DFT results

- GaAs (F-43m), Ga vacancy at the Ga core of the Lomer edge dislocation, Burgers vector 1/2⟨110⟩, line along ⟨110⟩, glide plane (001), core structure: 5/7 ring, one defect per 16.0 Å of line: HSE06 on r2SCAN geometries (remark: not checked against measurements; the crystal between the cell's cores is strongly sheared; a neighbour fills the vacancy at the core or in the bulk) lowest-formation-energy charge state in the dislocation core, E_F − E_V = 47% of E_g 3 e, lowest-formation-energy charge state in the bulk crystal, E_F − E_V = 47% of E_g -2 e, ε(+3/+1) − E_VBM in the bulk 0.19 eV, ε(+1/-2) − E_VBM in the bulk 0.51 eV, ε(-2/-3) − E_VBM in the bulk 0.71 eV
- monoclinic ZrO2 (P21/c), Cl on O's site next to F on O's site, charge +1, spin 1/2, on the O site with 3 Zr at a mean 2.09 Å and the O site with 3 Zr at a mean 2.09 Å, about C1 symmetry, nucleus: Zr with 7 O at 2.05 to 2.26 Å, 3.23 Å from the atom with the most spin: DD-PBE0 on HSE06 geometries (remark: hardly checked against measurements for such a metal; much of the isotropic part may be the PAW potential's error; the isotropic part is numerically unsure by about 3 MHz; the orbital term is left out, and may be large; the isotropic part lacks core polarization) isotropic component of the ⁹¹Zr hyperfine tensor 5.07 MHz
- C-type Y2O3, defect pair of a substitutional Al impurity at the Y site and a substitutional Al impurity at the Y site, charge -1, spin 1/2, on the Y site with 6 O at a mean 2.28 Å and the Y site with 6 O at a mean 2.28 Å, about C1 symmetry, nucleus: Y with 6 O at 2.23 to 2.39 Å, 3.76 Å from the atom with the most spin: DFT-HSE06 (remark: hardly checked against measurements for such a metal; the orbital term is left out, and may be large; the isotropic part lacks core polarization) ⁸⁹Y Fermi contact coupling a_iso -41.6 MHz, Y-89 axial HFCC b (A∥ = a_iso + 2b) -4.12 MHz
- surface fragment Al(Me-amd)Cl2 on the Al/Ni-terminated (110) face of NiAl, Me-amd: N,N'-dimethylacetamidinate: detailed balance with unit sticking on optB88-vdW//rev-vdW-DF2 (remark: the same calculation in rev-vdW-DF2 missed its lab check on binding energies) log10 k_des (s⁻¹) at 200 °C 2.4
- amorphous In-Ga-Zn oxide (In:Ga:Zn = 3:1:1), O atom (bonded to 3 In; 2.97 Å from the defect) at an O vacancy holding one H (charge +1; as H on metal; the missing O was bonded to 1 In and 2 Ga; nearest metals Ga at 1.9 Å, Ga at 2.2 Å, In at 2.8 Å, In at 3.4 Å and In at 3.5 Å): HSE06 on r2SCAN geometries (remark: such values missed their lab check; a learned potential made the glass) C_Q (e²qQ/h) of ¹⁷O 4.77 MHz
- β-Si3N4(0001) surface terminated with 6.0 NH2 and 6.0 NH per nm², band of the rock of NH2 bonded to Si (mixed with the motion of the slab's own bonds; 7 modes per cell) at the reacting site before the step N-H* + MoF6 → N-MoF5* + HF, in-plane cell area of 1.5 nm²: DFT-PBEsol (remark: not checked against measurements; other bonds also changed, which the equation doesn't show) infrared band strength per cell for out-of-plane polarisation 6.4 km/mol
- amorphous mixed oxide of indium, gallium and zinc in the atomic proportions 10:1:1, In atom (bonded to 6 O; 3.70 Å from the defect) at an O vacancy with one H 2.5 Å away (charge -1; as H on metal; the missing O was bonded to 3 In and 1 Ga; the metals nearest to the vacant site are Ga at 1.6 Å, In at 2.1 Å, In at 2.2 Å, In at 2.4 Å and In at 3.6 Å): DFT-r2SCAN (remark: not checked against measurements; a learned potential made the glass; the structure isn't a minimum in HSE06; metals trap two of the electrons, and in HSE06 such forms are almost never as stable as charge +1; without the cell's charged background, about 0.2 eV higher per unit of positive charge; with the core hole its sign may differ) In 1s BE shift (initial state only) vs. mean In BE of the defect-free film -0.04 eV, change in the atom's initial-state In 1s binding energy on introducing the defect -0.06 eV
- a-InZnO (In:Zn = 1:3), O atom (of a hydroxyl; neighbours Zn at 1.99 Å (which has 4 O), In at 2.22 Å (4 O), Zn at 2.42 Å (5 O); H at 0.978 Å; 0.98 Å from the defect) at interstitial H (charge -1; as a hydroxyl; nearest metals Zn at 2.5 Å, In at 2.5 Å, Zn at 2.6 Å, In at 2.7 Å and Zn at 2.7 Å): LAK on r2SCAN geometries (remark: such values missed their lab check; a learned potential made the glass; it may ionize in a larger cell; metals trap two of the electrons, and in HSE06 such forms are almost never as stable as charge +1) C_Q (e²qQ/h) of ¹⁷O -5.32 MHz, η (EFG) 0.61
- amorphous InGaZnO4 with 6.9 OH per nm², loss peak (mostly the Si-H stretch of SiH3 bonded to O; the higher in wavenumber of 2 such) in the infrared difference spectrum (after less before, reacting groups only, field normal to the surface, 20 cm-1 line width) of the step O-SiH3* + H2O → O-SiH2(OH)* + H2 (earlier: SiH3(NiPr2) binds at O-H and loses NiPr2 as HNiPr2), 1.2 nm² cell: r2SCAN+rVV10 (remark: not checked against measurements; one small patch, and a learned potential made the glass; the product may have lower forms) loss of infrared intensity per cell, expressed as that of a single line of equal height 35 km/mol
- Te-site-doped ZnTe (F-43m) with 5.6×10²⁰ Br atoms per cm³ (3.12% of that sublattice), ordered doping with neutral centers, lattice parameters constrained to undoped r2SCAN+rVV10 values, excluding spin-orbit coupling: DFT-r2SCAN (remark: not checked against measurements) Fermi level position above the conduction band edge of the undoped host in the rigid-band approximation (RBA) at the same electron count 0.576 eV, D(E_F) for rigid bands of the pure host at matched electron density 3.6e+21 per eV per cm³
- monoclinic HfO2 (P21/c), vanadium (V, which isn't a vacancy) on Hf's site, charge -1, spin 1, about C1 symmetry, nucleus: V with 7 O at 2.02 to 2.30 Å, part of the defect and with the most spin: DFT-HSE06 Voronoi spin population of the atom 1.893 electrons, s-orbital spin population in the atom's PAW sphere 0.010 electrons, integrated p spin density inside the atomic PAW sphere 0.014 electrons, d contribution to the site's PAW-sphere spin magnetisation 1.838 electrons
- reaction Ni(Me-amd)2(g) + 3/5 Si2H6(g) → Ni(s) + 6/5 [CH3][N]1[SiH]2[N]([CH3])[C]12[CH3](g) + 4/5 C2H6(g) + 8/5 CH2NH(g), Me-amd: N,N'-dimethylacetamidinate: r2SCAN+rVV10//rev-vdW-DF2 (remark: this method missed its lab check, putting depositions too far uphill) electronic energy change of the reaction, ΔE 0.62 eV, reaction Gibbs energy at 200 °C with all gaseous species at partial pressures of 1 bar -0.87 eV, reaction Gibbs energy at 300 °C with all gaseous species at partial pressures of 1 bar -1.19 eV, reaction Gibbs energy at 400 °C with all gaseous species at partial pressures of 1 bar -1.50 eV